DFT results

[PBEsol] ordered Sn0.25Si0.75O2 (No. 10): electron band mass = 0.43 m_0
[PBEsol] rocksalt SrS (No. 225), uniaxial [001] strain of +2% (remark: doubtful): electron band mass = 0.41 m_0
[GLLB-SC] PbGeO2 (No. 8): electron band mass = 0.51 m_0
[AM05] KAlSiO4 (P31c), -2% biaxial strain in the (0001) plane: electron band mass = 0.48 m_0
[PBE] LiAsF6 (No. 148): electron band mass = 0.99 m_0
[revPBE] LaSb5O12 (No. 166), +2.4% biaxial (0001) strain at constant perpendicular cell length: electron band mass = 1.21 m_0
[PBE] cadmium indium gallium selenide (CdInGaSe4) (No. 82): electron band mass = 0.12 m_0
[LAK] ZrSn3S4Se4 (P3m1): electron band mass = 0.53 m_0
[PBE] ordered In0.4Al0.6As (No. 5), +1% equibiaxial strain in (001): electron band mass = 0.05 m_0
[r²SCAN] ZrSi7C8 (No. 6): electron band mass = 0.46 m_0
[PBEsol] Ag4FCl3 (P4/mmm), +0.5% biaxial strain in the (110) plane: electron band mass = 0.28 m_0
[MS2] K4CdP2 (R-3m), +1.6% uniaxial strain along [11-20]: electron band mass = 0.29 m_0
[PBE] cesium tin cadmium iodide (Cs2SnCdI6) (No. 83): electron band mass = 0.36 m_0
[r²SCAN] Se3MoO12 (No. 75) (remark: doubtful: the gap is so narrow that the bands may be inverted): electron band mass = 0.53 m_0
[PBE] Zn4Sn2SiGeN8 (P1): electron band mass = 0.14 m_0
[rSCAN] AlC2N (No. 17): electron band mass = 0.60 m_0